DFT results

When a surface W atom (bonded to 10 W, and to O of the adsorbate; level with the adsorbate-free surface's top heavy atom; one of 2 alike) beside reacted SOCl2 (split into S (on W), O (on W) and 2 × Cl (on W)) on W(110) (clean surface) (at a coverage of 0.88/nm²) is calculated with r2SCAN ΔSCF on r2SCAN+rVV10 geometries (remark: its lab check passed, but had no case like this; other products may be lower), the W 4f7/2 core-level binding energy (CLBE, Fermi-level reference, aligned to one measured peak) is 31.33 eV, the binding energy offset of the tungsten 4f7/2 photoemission peak from the substrate's own peak is -0.06 eV, the initial-state term of ΔE_B(W 4f7/2) relative to the substrate line is 0.07 eV and the screening component of the substrate-referenced tungsten 4f7/2 binding-energy shift is -0.13 eV.